cubic SrCl2(111) on rhombohedral Sb2Te2Se(0001) by r2SCAN+rVV10 with HSE06 band edges -> valence offset (film less substrate) -3.28 eV, conduction offset (film less substrate) 3.16 eV
Fm-3m CaSe(100) on P63/mmc BN(0001) by r2SCAN+rVV10 with HSE06 band edges -> valence offset (film less substrate) 1.75 eV, conduction offset (film less substrate) -0.926 eV
tetragonal MgF2(110) on cubic CsH(100), lattice match 2 by r2SCAN+rVV10 with HSE06 band edges -> valence offset (film less substrate) -4.64 eV, conduction offset (film less substrate) 1.77 eV
B1 KF(100) on tetragonal AgAlS2(101) by r2SCAN+rVV10 with HSE06 band edges -> valence offset (film less substrate) -2.03 eV, conduction offset (film less substrate) 3.18 eV